Computed values

monoclinic intermetallic Au10ZnAg in C2/m, No. 12; BEEF-vdW; density of states N(E) averaged over approximately EF ± 0.4 eV 0.294 states/eV per atom; mixing energy relative to Au5Ag and Au5Zn in the Cmmm structure -0.201 meV/atom
CrNi3 in Pm-3m, on the lattice of CrIr3; SCAN+rVV10 (remark: doubtful: the cells may be in different spin or electronic states, so their differences needn't come from the stated change); density of states N(E) averaged over approximately EF ± 0.2 eV 1.236 states/eV per atom; mean magnitude of the group velocity on the Fermi surface 2.417 10⁵ m/s; spin polarisation near the Fermi level 30.27 %; maximum local spin moment 3.211 μ_B
monoclinic Al2 As1 Ga1 N2 in P21, No. 4; GGA-PBEsol (remark: doubtful); mh* (harmonic average over directions) 0.927 m_e
rhombohedral bismuth sulfide (Bi2S3) in R-3c, No. 167; HSE; calculated lowest direct bandgap 1.887 eV [measured: Bi2S3 (Pnma): smallest direct gap 1.7 eV (electrodeposited film)]